the (100) ordered Zr0.5Ti0.5Si surface (Pmn21, No. 31) (3.7 Å thick layer) was studied in PBE, where its vacuum work function equals 4.11 eV.
Within SCAN, the (10-11) surface of As3P (R-3m) (16.2 Å film) is found to have a vacuum work function of 4.50 eV.
the (100) ordered PdSn0.5Ge0.5 surface (Pmn21, No. 31) (3.6 Å thick layer) was studied in PBEsol, where its vacuum work function equals 4.42 eV.
the (101) phi-In2Ag surface (6.7 Å thick layer) was studied in PBE, where its vacuum work function equals 3.97 eV.
Within vdW-DF-C09, a two-dimensional crystal of 1T-cobalt ditelluride (2L) is found to have a vacuum work function of 4.79 eV.
Within LDA, the (100) B11 AgTi surface (7.2 Å thick layer) is found to have a vacuum work function of 3.98 eV.
the (001) MnP-type palladium monosilicide surface (15.2 Å thick layer) was studied in PBEsol, where its vacuum work function equals 4.69 eV.
the (110) L21 AlRu2Nb surface (6.5 Å thick layer) was studied in PBEsol, where its vacuum work function equals 4.61 eV.